crystal, space group, system, theory, result
ZrPd2Cu, I4/mmm, (110) surface, r2SCAN, work function 3.97 eV
Cu12Sb3AsS16, "Amm2, no. 38", (010) surface, r2SCAN, work function 5.35 eV
ScInSe3, "Cmc2_1, no. 36", -, HSE06, computed least direct gap 2.17 eV
ZnSnAsP, I212121, -, "r2SCAN+rVV10, without spin-orbit coupling, averaged at 300 K, over all directions", mean hole mass 0.37 mₑ
Na2ZnSnS4, I-4, -, r2SCAN, electronic permittivity by r2SCAN 4.33
zinc-blende CdTe, F-43m, -, "derived from HSE06, and from the study of doping limits (r2SCAN, against HSE06's band edges)", span between the two doping limits 2.16 eV
Sc3Al5O12, Ia-3d, -, HSE06, computed band gap 5.88 eV
Pd6PtIn, "C2/m, no. 12", (31-2) surface, r2SCAN, work function 5.07 eV
NbTe3, "P2_1/m, no. 11", (101) surface, rev-vdW-DF2, surface energy 0.15 J/m2
TaMo2, "I4/mmm, no. 139", (213) surface, r2SCAN+rVV10, surface energy 3.63 J/m2
Sr3TiO5, "I4/mcm, no. 140", -, HSE06, computed least direct gap 4.56 eV
Sc2AlSe, "Cmcm, no. 63", -, r2SCAN, net moment 0.00 μB/atom